| formula | symmetry | system | theory | remark | result |
|---|---|---|---|---|---|
| Ru₂Al₃ | #139 | unsupported 0.87-nm-thick nanosheet with (110) faces, made, 4-layer slab | r2SCAN | - | relaxed interlayer spacing d_1,2 (layers numbered from the top) 2.165 angstrom; relaxed interlayer spacing d_2,3 (layers numbered from the top) 2.170 angstrom; relaxed interlayer spacing d_3,4 (layers numbered from the top) 2.165 angstrom |
| Re | #194 | unsupported 0.45-nm-thick nanosheet with (0001) faces, made, 2-layer slab | r2SCAN | - | relaxed interlayer spacing d_1,2 (layers numbered from the top) 2.021 angstrom |
| VSi₂ | #180 | unsupported 1.05-nm-thick nanosheet with (0001) faces, made, 5-layer slab | r2SCAN | magnetic here, unlike the bulk, perhaps spuriously | relaxed interlayer spacing d_1,2 (layers numbered from the top) 2.125 angstrom; relaxed interlayer spacing d_2,3 (layers numbered from the top) 2.114 angstrom; relaxed interlayer spacing d_3,4 (layers numbered from the top) 2.114 angstrom |
| TaN | #225 | unsupported 0.44-nm-thick nanosheet with (100) faces, made, 2-layer slab | r2SCAN | - | relaxed interlayer spacing d_1,2 (layers numbered from the top) 2.210 angstrom |
| TiSi | #62 | unsupported 1.95-nm-thick nanosheet with (100) faces, made, 24 atomic layers, Ti termination top and bottom, bulk-truncated d12(Ti–Si) = 0.86 Å | r2SCAN | - | relaxed interlayer spacing d_1,2 (layers numbered from the top) 0.322 angstrom; relaxed interlayer spacing d_2,3 (layers numbered from the top) 0.775 angstrom; relaxed interlayer spacing d_3,4 (layers numbered from the top) 0.843 angstrom |
| IrAl | #221 | unsupported 5.08-nm-thick nanosheet with (110) faces, made, 24-layer slab | r2SCAN | - | relaxed interlayer spacing d_1,2 (layers numbered from the top) 2.144 angstrom; relaxed interlayer spacing d_2,3 (layers numbered from the top) 2.113 angstrom; relaxed interlayer spacing d_3,4 (layers numbered from the top) 2.115 angstrom |
| TaC | Fm-3m | free-standing 2.23 nm thick (100) film, 10 atomic layers | r2SCAN | - | relaxed interlayer spacing d_1,2 (layers numbered from the top) 2.207 angstrom; relaxed interlayer spacing d_2,3 (layers numbered from the top) 2.217 angstrom; relaxed interlayer spacing d_3,4 (layers numbered from the top) 2.237 angstrom |
| Al₃Ir | #194 | unsupported 1.93-nm-thick nanosheet with (0001) faces, made, 15-layer slab, Al-terminated on both sides, surface layer 1.32 Å above the next Al/Ir layer before relaxation | r2SCAN | magnetic here, unlike the bulk, perhaps spuriously | relaxed interlayer spacing d_1,2 (layers numbered from the top) 1.196 angstrom; relaxed interlayer spacing d_2,3 (layers numbered from the top) 1.376 angstrom; relaxed interlayer spacing d_3,4 (layers numbered from the top) 1.220 angstrom |